{"compound": "a-InGaZnO4 obtained at a quenching rate of 3 K ps⁻¹", "system": "In atom (bonded to 6 O; 3.77 Å from the defect) at an O vacancy holding one H (charge +1; as H on metal; the missing O was bonded to 2 Ga and 1 Zn; nearest metals Ga at 1.8 Å, Ga at 2.0 Å, Zn at 2.7 Å, Zn at 2.9 Å and Zn at 3.2 Å)", "method": "r²SCAN", "remark": "not checked against measurements; a learned potential made the glass; without the cell's charged background, about 0.2 eV higher per unit of positive charge; with the core hole its sign may differ", "initial-state In 1s binding-energy shift (relative to its element's mean in the defect-free film) [eV]": -0.27, "initial-state In 1s binding-energy shift (relative to the same atom without the defect) [eV]": -0.41}